| Formula | Space group | System | Functional | Remark | Workfunction [eV] | observed |
|---|---|---|---|---|---|---|
| Sc2Ni6Si | P-3m1 | (0001) surface, 21.2 Å film | r2SCAN | - | 4.60 | - |
| Ta5Ru | #123 | (110) face, 11.3 Å slab | r²SCAN+SOC | - | 4.65 | - |
| VHf3NbC5 | #44 | (010) face, 9.0 Å slab | MGGAC | - | 3.80 | - |
| AuIn | - | (001)-oriented slab, roughly 13 Å in thickness, outermost In sites occupied by Ag | r2SCAN | - | 4.44 | - |
| β-platinum dioxide | - | (110) face, 12.7 Å slab | BLYP | - | 6.42 | - |
| SrMgAgAl2 | Imm2 | (010) surface, 6.8 Å film | AM05 | - | 2.97 | - |
| LaRhPdP2 | #129 | (100) face, 4.2 Å slab | r2SCAN | - | 3.91 | - |
| Nb2Ni2GeSi | #26 | (010) face, 21.3 Å slab | HSE12 | - | 4.14 | - |
| TiTa2Ge2 | #127 | (100) face, 6.7 Å slab | HSE06 | - | 4.28 | - |
| TiTa2Se4 | #12 | (010) face, 8.5 Å slab | BEEF-vdW | - | 4.53 | - |
| Au4In2Sb | #166 | (11-20) face, 5.4 Å slab | r2SCAN | - | 4.52 | - |
| Ta2Mo2CN | #164 | (11-20) face, 9.3 Å slab | MVS | - | 3.78 | - |
| Rh (rhodium) | #166 | (0001) face, 6.5 Å slab | PBEsol | - | 5.20 | Rh (Fm-3m): work function = 4.76 eV |
| VSnS2Se2 | Pm | sheet, 1 layer | rev-vdW-DF2 | doubtful | 5.71 | - |
| Mg3Sc4Cu | P4/mmm | (110) surface, 6.9 Å film | HSE06 | - | 3.35 | - |
| fluorite-type PtSn2 | #225 | (311) face, 7.8 Å slab | HSE06 | - | 4.57 | - |